Tl3GaAl4 in R-3m by PBEsol -> volume 21.6 Å³ per atom